DFT results

a-SiO$_{2}$ with a surface OH coverage of 4.1 per nm², reaction O-H* + Ru(EtCp)2 → O-Ru(EtCp)* + EtCpH (Ru(EtCp)2 = bis(ethylcyclopentadienyl)ruthenium) at a full inhibitor layer of 2,2,6,6-tetramethyl-3,5-heptanedione (enol) (bound by Hthd + OH* → C11H19O2* + H2O; 1.4 per nm²), less one molecule per cell,, in-plane cell area 1.45 nm², pressure of the gas 10 Pa / transition-state theory on ωB97M-V//r2SCAN+rVV10 (remark: not checked against measurements; one patch of a glass that a learned potential made; the product can fall back, so it assumes a further step that takes 1 s; the slab has a lower form; with estimated vibrations) / log₁₀ of the net reaction rate per surface site (s⁻¹) at 250 °C, side reactions ignored: -12.4 / log₁₀ of the net reaction rate per surface site (s⁻¹) at 350 °C, side reactions ignored: -10.0
clean (100) surface of TiN, reaction [C5H7O2]* + TiCl4 → Cl* + [C5H7O2]TiCl3* at a full inhibitor layer of acetylacetone (enol) (bound by Hacac → C5H7O2* + ½ H2; 3.4 per nm²), less one molecule per cell,, A = 1.78 nm² per cell / optB88-vdW//r2SCAN+rVV10 (remark: not checked against measurements; from a constrained structure, not a true saddle; the top may be a constrained point on the way into the layer) / E$_{TS}$ relative to the separated reactants: -0.51 eV
a-HfO$_{2}$ with a surface OH coverage of 6.7 per nm², diethylzinc adsorbed on a full inhibitor layer of (dimethylamino)trimethylsilane (bound by SiMe3(NMe2) + H* → SiC3H9* + C2H7N; 2.5 per nm²), in-plane cell area 1.19 nm², pressure of the gas 10 Pa / transition-state theory on ωB97M-V//r2SCAN+rVV10 (remark: not checked against measurements; one patch of a glass that a learned potential made; with estimated vibrations) / log10 of the equilibrium fractional coverage by the intact molecule at 250 °C, ignoring reactions: -7.2
bare Cu(111), reaction C4H9S* + H2O → Et2S + OH* at a full inhibitor layer of diethyl sulfide (bound by Et2S → C4H9S* + ½ H2; 2.7 per nm²), 1.48 nm² cell / optB88-vdW//r2SCAN+rVV10 (remark: r2SCAN+rVV10 missed its lab check on layers' densities and losses) / activation barrier from the adsorbed state: 0.67 eV / E$_{TS}$ relative to the separated reactants: 0.27 eV / final-state energy with products adsorbed, relative to reactants at infinite separation: -0.86 eV / E(separated products) − E(separated reactants): 0.15 eV / product desorption energy: 1.01 eV
bare Ru(0001), reaction C9H22NO3Si* → C9H21NO3Si + H* at a full inhibitor layer of (3-aminopropyl)triethoxysilane (bound by APTES → SiC9H22NO3* + ½ H2; 1.3 per nm²), 1.57 nm² cell / r2SCAN+rVV10 / zero-point correction to the energy barrier (ΔZPE‡): -0.15 eV
bare W(110), dimethylbis(methylcyclopentadienyl)hafnium adsorbed on a full inhibitor layer of acetic acid (bound by AcOH → C2H3O2* + ½ H2; 7.4 per nm²), 1.48 nm² cell / rev-vdW-DF2//r2SCAN+rVV10 (remark: not checked against measurements; its electronic state is in doubt) / molecular ΔE$_{ads}$ (negative for binding): -0.40 eV
Cl- and NH-capped β-Si$_{3}$N$_{4}$(0001) (6.0 and 6.0 sites/nm², respectively), reaction HfCl4 → HfCl4 (which only trades Cl with the surface, and is left with no bond to it), in-plane cell area 1.50 nm², pressure of the gas 10 Pa / transition-state theory on ωB97M-V//r2SCAN+rVV10 (remark: r2SCAN+rVV10 missed its lab check on sticking probabilities) / Arrhenius activation energy of the surface reaction starting from the adsorbed state at 250 °C: 1.68 eV / common logarithm of the forward reaction rate coefficient (per second, from the adsorbed state) at 250 °C: -4.4 / log₁₀ of the forward reaction rate per surface site (s⁻¹) at 250 °C, back reaction ignored: -13.8